Calculated properties

Within HSEsol, Mg2CrMoO8 in Amm2, no. 38 is found to have a theoretical minimum direct energy gap of 3.848 eV.